{"compound": "interstitial hydrogen in amorphous InGaZnO4 quenched at 3 K/ps", "system": "model 8 (168 atoms/cell), Fermi level at EC, reservoir ½H2", "method": "HSE06 (relaxed in HSE06)", "remark": "a learned potential made the glass; not checked against measurements; includes a lasting rearrangement of the glass", "formation energy at the most stable site (charge -1, as a hydroxyl beside two trapped electrons) [eV]": 0.54}
{"compound": "3-hexyne adsorbed on α-cristobalite SiO2(101) with 2.4 OSiMe3 and 2.4 OH per nm²", "system": "coverage 0.61 per nm², reacted: C7H13 (with CH3 from the surface, on Si)", "method": "HSE06-D3//r2SCAN+rVV10", "remark": "not checked against measurements; one of several forms of this termination; other products may be lower", "reactive adsorption energy from the gas (negative if exothermic) [eV]": -1.64}